DFT results

crystal; symmetry; functional; remark; top zone-centre optical mode [cm⁻¹]
Ba2YFeO6; Fm-3m; r2SCAN+U; without LO-TO splitting; 694
BaNiNpS3; Cmcm; r²SCAN; without LO-TO splitting; 322
PbFe(SeO4)2; C2/m; r2SCAN+U; "has imaginary modes; without LO-TO splitting"; 920
C16H12FeN6S4; P21/c; r2SCAN+rVV10; without LO-TO splitting; 3293